Calculations on an O atom (neighbours Ga at 1.85 Å (which has 4 O), In at 2.06 Å (5 O), In at 2.26 Å (5 O); 3.21 Å from the defect) at an O vacancy (charge 0; the missing O was bonded to 3 In and 1 Zn; nearest metals Zn at 1.7 Å, In at 1.8 Å, In at 2.6 Å, In at 3.1 Å and In at 3.3 Å) in a-InGaZnO<sub>4</sub> (cooling rate 3 K/ps) with r2SCAN ΔSCF (remark: not checked against measurements; a learned potential made the glass) yield an O 1s binding energy relative to the average for oxygen in the defect-free film of -0.19 eV.